monoclinic ordered Ga0.5Al0.5Sb (space group Pm), -0.8% uniaxial strain along [010] by HSE06@PBE → calculated band gap 1.15 eV
Sr2Lu2Mn4O11 (space group Cmmm) by PBE+U → volume 12.1 Å³ per atom
tetragonal Cr2Ca3O6 (space group I4/mmm) by PBE+U → net moment 0.00 μB per atom
trigonal Nb5ZrCN5 (space group P3m1) by PET-OMat-S (machine-learned potential) → bulk modulus 297 GPa
orthorhombic Mn2ScCsF10 (space group Pmma) by r²SCAN → net moment 0.57 μB per atom
orthorhombic ordered Cd0.25Zn0.75Se (space group Pmm2) by PBE → volume 25.0 Å³ per atom
Be2ZnCd3Te6 (space group P1) by PBEsol → volume 28.6 Å³ per atom
trigonal ReMo2S6 (space group P3m1), at 1 GPa by r²SCAN+rVV10 → calculated band gap 0.00 eV
orthorhombic Ag2La (space group Imma) by PBEsol → volume 23.3 Å³ per atom
TaNbN2 (space group C2) by TPSS (remark: doubtful: it includes the strain energy of another functional's geometry) → energy of formation -1.16 eV per atom
orthorhombic VTa (space group Cmmm) by MACE-MPA-0 (machine-learned potential) → volume 16.0 Å³ per atom
orthorhombic FeMgAs (space group Pnma) by PBE → energy of formation -0.29 eV per atom
tetragonal ordered Ba0.5Sr0.5NbO3 (space group P4/mmm), -2.25% biaxial strain in the (001) plane, other dimensions held by PBE (remark: doubtful: it includes the strain energy of another functional's geometry) → energy relative to the unstrained cell 53.70 meV/atom
ordered Sb2Se2.5S0.5, two-dimensional (2D) nanosheet, -0.8% uniaxial strain in its plane, at right angles to a shortest lattice vector by PBE0@PBE → calculated band gap 2.18 eV
GeIn2Te4, two-dimensional (2D) nanosheet, -1.5% biaxial strain in its plane by r²SCAN → work function 5.24 eV
rhombohedral NbZrCN (space group R3m), +1% uniaxial strain along [11-20] by PET-MAD-S 1.6 (machine-learned potential) → volume 11.9 Å³ per atom
MgV4O8 (space group F-43m) by revPBE → density of states within about 0.4 eV of the Fermi level 0.484 states/eV per atom, spin polarisation near the Fermi level 61.37 %, largest spin moment on one atom 1.065 μB
beta-Ge3N4 by PET-MAD-S 1.6 (machine-learned potential) → energy of formation -0.19 eV per atom [measured: Ge3N4 (phase not stated): formation enthalpy -68.2 kJ/mol, or -0.101 eV/atom (298 K)]
double perovskite YNaCs2Cl6 by PBE → calculated smallest direct gap 5.110 eV
wurtzite AlAs (space group P63mc) by PBE → calculated smallest direct gap 1.686 eV [measured: AlAs (F-43m): smallest direct gap 2.9 eV (300 K)]
trigonal NiFeMn (space group P3m1), -2.25% uniaxial strain along [0001] by PBE → density of states within about 0.2 eV of the Fermi level 1.249 states/eV per atom, mean Fermi velocity 2.851 10⁵ m/s, energy relative to the unstrained cell 8.996 meV/atom, uniaxial stress, positive in tension -11.63 GPa
Ta2Si3C5 (space group P3m1), -0.75% uniaxial strain along [0001] by PBE → volume 12.0 Å³ per atom
hexagonal NiO (space group P6_3/mmc) by PBEsol → largest spin moment on one atom 1.240 μB [measured: NiO (Fm-3m): ordered moment 1.8 μB (for Ni, neutron diffraction)]
BiSbSeTe2, two-dimensional (2D) nanosheet by WC → calculated band gap 0.69 eV
Ba3Sn2TiO9 (space group P4/mmm) by r²SCAN → mean electron mass 0.27 electron masses
trigonal TiHf2O6 (space group P-3m1), at 5 GPa by PBE0 → calculated band gap 4.28 eV
tetragonal BiAgCs2Br6 (space group P4/mmm), +4.5% uniaxial strain along [100] by PBEsol → volume 36.9 Å³ per atom
Heusler SnAg2Li by RPBE → energy of formation -0.22 eV per atom
trigonal NbSn3S5Se3 (space group P3m1) by r²SCAN → density of states within about 0.4 eV of the Fermi level 0.296 states/eV per atom
B2 RuTi (space group Pm-3m) by AM05+SOC → density of states within about 0.2 eV of the Fermi level 0.251 states/eV per atom, mean Fermi velocity 7.053 10⁵ m/s
GaP, two-dimensional (2D) nanosheet, on the lattice of GaAs by PBE → electron affinity 5.27 eV
As2Te3, two-dimensional (2D) nanosheet, +1.6% biaxial strain in its plane by PBEsol → ionization potential 4.88 eV